Q: What does PBEsol ΔSCF on r2SCAN+rVV10 geometries give for an N atom (bonded to 2 C and Hf, and to Ga of the surface; N-C 1.49 to 1.50 Å, N-Hf 2.22 Å, N-surface Ga 2.02 Å) of intact adsorbed Hf(NMe2)4 on clean (010) surface of β-Ga$_{2}$O$_{3}$ (adsorbed at a surface density of 0.73 × 10¹⁴ per cm²) (remark: its lab check passed, but had no case like this; the surface is metastable, as it has a lower form; partly dissociated, with a bond stretched by over 18%; a bond of the surface opens)?
A: The core-level N 1s binding energy (from the vacuum level of the adsorbate-free surface, calibrated to one measured line) is 404.98 eV.

Q: What does RPBE on r2SCAN+rVV10 geometries give for a capacitor at V = 0 (film: wurtzite Al$_{0.67}$Sc$_{0.33}$N (0001), both electrodes: TiN (111) with Ti termination) (8 cation planes thick, ordered alloy with zigzag chains of the rarer cation, rock-salt TiN strained to fit the film, abrupt single-domain model, with Hf in place of all the outermost cations at its top interface, polarized away from the top interface) (remark: not checked against measurements; the electrode is strained by up to 5.6%)?
A: The out-of-plane electric field in the film (negative if it opposes the polarization) is 5.7 MV/cm.